compound	space group	theory	result
VMn11Ga2Al2	R-3m, rhombohedral	r2SCAN meta-GGA	average Bader volume of V 12.6 Å3; average Bader volume of Mn 14.3 Å3; average Bader volume of Ga 17.1 Å3; average Bader volume of Al 13.7 Å3
Pd5Sb	C2/m	r2SCAN meta-GGA	absorptive part of the interband relative permittivity at 3 eV 10; absorptive part of the interband relative permittivity at 5 eV 6.1
CaGeSe2	P21/m, monoclinic	r²SCAN+rVV10 shifted to the HSE06 gap	computed absorption edge offset above E_g 0.01 eV; photon energy at which the direct absorption coefficient reaches 10 μm⁻¹ 1.64 eV; limiting efficiency of a 0.5-micrometre-thick solar cell based on the direct absorption spectrum 32.1 %
La4Al2O9	P21/c	r2SCAN meta-GGA	heat of formation -3.63 eV/atom
Cs7Np3O6Cl12	I-43d, cubic	r²SCAN+U	heat of formation -2.43 eV/atom
sillenite-type Bi12O16(PO4)	-	r2SCAN meta-GGA	shortest P–O distance 1.55 Å; shortest Bi–O distance 2.11 Å
Ba2Fe2OSe2F2	I4/mmm, tetragonal	r2SCAN meta-GGA	oxygen electric field gradient (V_zz) -5.16 ×10²¹ V/m²; electric field gradient asymmetry η at the oxygen nucleus 0.06; absolute value of the nuclear quadrupole coupling constant of oxygen 3.19 MHz; highest NQR transition frequency for O 0.957 MHz; selenium electric field gradient (V_zz) -3.57 ×10²¹ V/m²; electric field gradient asymmetry η at the selenium nucleus 0.00
Sr6Zn5In	Cmmm, orthorhombic	r2SCAN meta-GGA	heat of formation -0.23 eV/atom